Calculated properties

According to r2SCAN, tetragonal Fe6IrPd4Pt (space group P4/mmm, no. 123) (remark: the magnetic order is undecided) has a maximum magnetic moment on an individual atom of 3.30 μB, a saturation magnetization of 1.52 T, an absolute DOS spin polarization at E_F of 61 % and a FM stabilisation energy against the most favourable competing order of 3 meV per magnetic atom.
According to r2SCAN+rVV10, orthorhombic FeRuP3 (space group Cmc2_1, no. 36) has a maximum magnetic moment on an individual atom of 0.95 μB, a saturation magnetization of 0.00 T, an absolute DOS spin polarization at E_F of 0.00 % and a FM stabilisation energy against the most favourable competing order of -42 meV per magnetic atom.